crystal  symmetry  system  method  remark  result
amorphous Al₂O₃ with 7.2 OH/nm²  -  reaction [C8H17S]* + MoO2Cl2 → Cl* + [C8H17S]MoO2Cl at a full inhibitor layer of 1-octanethiol (bound by OctSH + OH* → C8H17S* + H2O; 4.5 per nm²), less one molecule per cell,, 1.11 nm² cell, gas at 10 Pa  transition-state theory on r²SCAN+rVV10  not checked against measurements; from a constrained structure, not a true saddle; one patch of a glass that a learned potential made; the slab has a lower form; the true top may be higher; with estimated vibrations  Arrhenius activation energy for reaction from the adsorbed state (400 °C) 0.50 eV; log10 of the first-order pre-exponential factor for reaction of the adsorbed species in s⁻¹ at 400 °C 13.2; decadic logarithm of the rate coefficient in s⁻¹ for reaction out of the adsorbed state at 400 °C 9.5; base-10 logarithm of the reverse rate coefficient in s⁻¹ at 400 °C 9.9; log10 of the reactive sticking probability at 400 °C -1.7
reactant complex of the gas-phase ligand exchange CuCl + SiH3N(CH3)2 → Cu(N(CH3)2) + SiH3Cl  -  singlet  PBE0-D3(BJ)//ωB97X-D3(BJ)  not checked against measurements  relative enthalpy ΔH at 298 K (isolated reactants taken as zero) -155.2 kJ mol⁻¹
gas-phase abstraction WH2Cp2 + NH2 → WHCp2 + NH3  -  -  ωB97X-D3(BJ)  -  doublet TS entropy relative to isolated reactants (T = 298 K, p = 1 bar) -118.9 J/(mol K); change in zero-point energy on going from the free reactants to the doublet transition state 4.9 kJ mol⁻¹
4-formula-unit SrTiO₃ perovskite supercell with 3 Ba substituted for Sr  -  lowest arrangement found, (001) film clamped to the lattice of SrMoO3, space group Pm  r²SCAN+rVV10  not checked against measurements; for one orientation of the dopants  avg. bond distance for Ba 2.815 Å; minimum first-shell bond length R_min of Ba 2.748 Å; Ba-site ECoN 11.9; maximum atomic displacement of Ba relative to its ideal position 0.09 Å; avg. bond distance for Sr 2.779 Å; minimum first-shell bond length R_min of Sr 2.688 Å
gas-phase Si₂H₆ fragmenting into Si₂H₅ and atomic hydrogen  -  -  ωB97M-V//ωB97X-D3(BJ)  not checked against measurements  BDE at 0 K 3.79 eV
pristine W(110)  -  reaction Hf(MeCp)2Me(OMe) → C14H19HfO* + H* (by C-H scission; Hf(MeCp)2Me(OMe) = methoxo(methyl)bis(methylcyclopentadienyl)hafnium) at a full inhibitor layer of aniline (bound by aniline → C6H6N* + ½ H2; 2.0 per nm²), 1.48 nm² cell, gas at 10 Pa  transition-state theory on rev-vdW-DF2//r²SCAN+rVV10  not checked against measurements; assumes that the H is carried off; with estimated vibrations  lg(r_net / s⁻¹) per site, competing pathways excluded, T = 150 °C -0.4; lg(r_net / s⁻¹) per site, competing pathways excluded, T = 250 °C -1.2; lg(r_net / s⁻¹) per site, competing pathways excluded, T = 350 °C -1.7
shorted MIM structure with iridium-terminated IrAl(001) plates and a (001)-oriented P4mm PbTiO₃ insulator  -  16 cation planes thick, ending in TiO2 below and PbO above, CsCl-type IrAl strained to fit the film, abrupt single-domain model, polarized away from the top interface, planes counted from the interface that the polarization points away from  r²SCAN+rVV10  not checked against measurements; the electrode is strained by up to 8.3%  layer-averaged cation Bader charge (cation layer 7) 1.43 e; layer-averaged cation Bader charge (cation layer 8) 2.30 e; layer-averaged cation Bader charge (cation layer 9) 1.43 e; layer-averaged cation Bader charge (cation layer 10) 2.30 e; layer-averaged cation Bader charge (cation layer 11) 1.43 e; layer-averaged cation Bader charge (cation layer 12) 2.30 e
AlN (aluminum nitride)  -  Ni_Al, net spin 3 μB at charge 0 and 2 μB at charge -1  DD-r²SCAN  such values missed their lab check  classical (Franck-Condon) emission energy for radiative electron capture at charge 0 3.39 eV; vertical defect-to-conduction-band transition energy, initial charge -1 4.85 eV; vertical optical emission energy, defect to valence band, charge -1 before capture 1.79 eV; vertical optical ionization energy, hole to the valence band, initial charge state 0 3.26 eV
aqueous conversion of [Ca(C4H4O6)(H2O)5] (dodecahedral, singlet, ligand bound by 2 alcohol OH and 1 carboxyl O, protonated at coordinated alcohol O ×2) to [Ca(C4H4O6)(H2O)6] (capped square antiprismatic, singlet, ligand bound by 2 alcohol OH and 1 carboxyl O, protonated at coordinated alcohol O ×2)  -  balanced by liquid water; ligand, in any protonation state: L-tartrate  PBE0-D3(BJ)/SMD//B3LYP-D4 with no outer waters  not checked against measurements  change in standard Gibbs free energy at 25 °C 17.2 kJ mol⁻¹
bcc Mo(110) / 4 atomic planes of hcp Ti(0001) / bcc W(110) junction  -  listed from the bottom up, matched at 15:14:15 surface cells, strained by up to 1.2%, close-packed rows parallel  PBEsol + Landauer transport  the same calculation in r2SCAN missed its lab check on sharp joins of pure metals; an idealized interface  Sharvin-corrected specific resistance 2.87 fΩ m²; R̄ (incident from bottom Mo) 78.2 %; mean probability of electron backscattering into the upper W for incidence from that side 70.9 %; specific Landauer conductance (per unit area) 0.2602 ×10¹⁵ S/m²
WC (tungsten carbide)  P-6m2  freestanding 0.44-nm-thick (11-20)-oriented thin film, 3 atomic layers  DFT-r2SCAN  magnetic here, unlike the bulk, perhaps spuriously; functionals differ widely on its moments; another spin state competes  g(E_F), electronic density of states per atom at the Fermi level 0.591 states/(eV atom)
SO2 adsorbed on bare Ge(100), with buckled dimers (p(2×2))  -  coverage 0.78 per nm², intact  r²SCAN+rVV10  -  shortest S-Ge bond length between adsorbate and surface 2.47 Å; shortest O-Ge bond length between adsorbate and surface 1.93 Å; largest change in S-O bond length on adsorption 0.157 Å
native copper oxide modeled as Cu₂O(100) with 5.6 bridging OH nm⁻²  -  bis(ethylcyclopentadienyl)ruthenium adsorbed on a full inhibitor layer of acetylacetone (enol) (bound by Hacac + OH* → C5H7O2* + H2O; 2.8 per nm²), less one molecule per cell,, 1.43 nm² cell, gas at 10 Pa  transition-state theory on HSE06-D3(BJ)//r²SCAN+rVV10  not checked against measurements; with estimated vibrations  base-10 logarithm of the equilibrium fractional coverage of the intact adsorbate at 250 °C, without reactions -5.2
CoSi2  Fm-3m  free-standing 0.61 nm thick (111) film, 6 atomic layers, both faces Si-terminated and cut 0.77 Å above the next Co layer, with 8.2 H atoms/nm² adsorbed in an ordered layer on the top face, 300 K, current along [10-1], by projection on atomic spheres  DFT-r2SCAN  -  fraction of the ballistic conductance carried by layer 6 from the top (Si) 7.8 %
one added water molecule (whole or as two hydroxyls) in amorphous In-Zn oxide (In:Zn = 2:1)  -  at a site beside a void where it rests at charge 0 as two hydroxyls, with O bonded to Zn at 1.94 Å, In at 2.24 Å, and O bonded to Zn at 2.10 Å, In at 2.21 Å, In at 2.25 Å, Fermi level at the conduction band minimum, against water vapour  DFT-r2SCAN  a learned potential made the glass; not checked against measurements, and a related check on crystals missed; without dispersion; one site in one model  formation energy at charge 0 -2.34 eV
N on O's site in a stack of orthorhombic Hf0.5Zr0.5O2 between W(001) electrodes with 6.0 more O per nm²  -  1.3 Å from the electrode's outer plane at interface 2, at a site bonded to 1 Hf + 2 W, 7.5×10¹³ per cm²  DFT-r2SCAN  one site in one model; not checked against measurements  formation energy with E_F at the electrode Fermi level, relative to N₂ and O₂ molecules 2.85 eV
cubic ruthenium tetroxide  -  -  optB88-vdW//rev-vdW-DF2  not checked against measurements  harmonic formation free energy at 200 °C relative to solid Ru and gaseous O₂ at 1 bar -0.505 eV atom⁻¹; harmonic formation free energy at 300 °C relative to solid Ru and gaseous O₂ at 1 bar -0.444 eV atom⁻¹; harmonic formation free energy at 400 °C relative to solid Ru and gaseous O₂ at 1 bar -0.384 eV atom⁻¹
amorphous SiO₂ with 4.1 OH/nm²  -  reaction O-H* + HfCpCl3 → O-Hf(C5H5)Cl2* + HCl (HfCpCl3 = trichloro(cyclopentadienyl)hafnium), 1.45 nm² cell  optB88-vdW//r²SCAN+rVV10  r2SCAN+rVV10 missed its lab check on barriers; a lower path may exist; one patch of a glass that a learned potential made; the slab has a lower form  ΔE‡ (from the adsorbed state) 0.58 eV; apparent barrier (transition state vs. separated reactants) -0.54 eV
3C-silicon carbide  F-43m  Mo_C, charge +2, Mo relaxed off the site, no free-carrier scattering, 1e20 defects/cm³  HSE06 (partly with r²SCAN force constants) + T-matrix and Boltzmann transport  the same calculation in r2SCAN missed its lab check on dopants that give free carriers; the defect's scattering is probably a little low; may not be converged in the phonon mesh; from a small supercell, whose images affect the defect strongly  suppression of the phonon thermal conductivity at 300 K 71 %; additional thermal resistivity at 300 K 4.5 m K/kW
Si₄₆N₃₂C₂₆H₂₈ model of a-SiCN:H at 21 at% H  -  one He atom, at one cell's lowest site, centred 2.59 Å from the nearest atom of the undisturbed glass, closest contact He to H 2.59 Å  r²SCAN+rVV10  not checked against measurements; the glass is a bond-switching model  ΔE_sol (free gas → dissolved state, negative if exothermic) -0.05 eV; zero-point vibrational energy (ZPVE) correction to the solution energy 0.01 eV
hafnon (hafnium silicate)  -  Wᵢ  DD-RSH-CAM  a lower state may be missing; this method missed its lab check on levels  emission FWHM at 300 K for electron capture in charge state +3 0.70 eV
stack of α-In2Se3 (fourfold side down), α-In2Se3 (fourfold side down) and α-In2Se3 (fourfold side up) (bottom to top) in AbBcA BaAcB AcBbA stacking  -  sites lettered from the bottom, anions in capitals  rev-vdW-DF2 with spin-orbit coupling  not checked against measurements; rough, as the gap is nearly or fully closed  site-averaged electrostatic potential difference φ_2 − φ_1 (layers indexed bottom to top) -751.4 mV; site-averaged electrostatic potential difference φ_3 − φ_2 (layers indexed bottom to top) 82.4 mV
the reaction Rh(CH2CHCH2)2* + O* → Rh(CH2CHCH2)* + CH2CHCH2O* on Rh(111)  -  -  harmonic transition-state theory on rev-vdW-DF2  this method missed its lab check on barriers; only an estimate, as no saddle converged  log10 of the forward rate constant in site⁻¹ s⁻¹ at 200 °C and unit coverages -1.9; log10 of the forward rate constant in site⁻¹ s⁻¹ at 300 °C and unit coverages 0.7; log10 of the forward rate constant in site⁻¹ s⁻¹ at 400 °C and unit coverages 2.5; base-10 logarithm of the per-site reverse rate constant in s⁻¹ at 300 °C and unit coverages 5.7
reaction 7/2 [AlH(CH3)2]2(g) + 1/3 [CuCl]3(g) → CuAl2(s) + 4 Al(CH3)3(g) + Al(CH3)2Cl(g) + 7/2 H2(g)  -  -  optB88-vdW//rev-vdW-DF2  this method missed its lab check, putting depositions too far uphill  electronic energy change of the reaction, ΔE 0.76 eV; Gibbs free energy of reaction at 200 °C and 1 bar partial pressure of each gas -2.63 eV; Gibbs free energy of reaction at 300 °C and 1 bar partial pressure of each gas -3.27 eV; Gibbs free energy of reaction at 400 °C and 1 bar partial pressure of each gas -3.92 eV